Compound; Space group; System; Functional; Remark; Result
GaP; F-43m; Cu on Ga's site at the Ga core of the Lomer edge dislocation, Burgers vector 1/2⟨110⟩, line along ⟨110⟩, glide plane (001), core structure: 5/7 ring, one defect per 15.4 Å of line; r2SCAN; the crystal between the cell's cores is strongly sheared; "distance from Cu to its nearest atom (at the core, charge -1) 2.26 Å; Löwdin charge of Cu (at the core, charge -1) 0.83 e; Hirshfeld moment of Cu (at the core, charge -1) 0.24 μB; distance of its best site from the core's centre (charge -1) 8.8 Å; excess Voronoi volume of its best site in the clean core (charge -1) 1.3 %"
Ge; Fd-3m; interstitial Cu at the 90° Shockley partial, Burgers vector 1/6⟨112⟩, line along ⟨110⟩, glide plane (111), core structure: glide set, with the single-period reconstruction, one defect per 16.1 Å of line; r2SCAN; -; "distance from Cu to its nearest atom (at the core, charge -1) 2.28 Å; Löwdin charge of Cu (at the core, charge -1) 0.78 e; distance of its best site from the core's centre (charge -1) 0.9 Å; excess Voronoi volume of its best site in the clean core (charge -1) 1.3 %"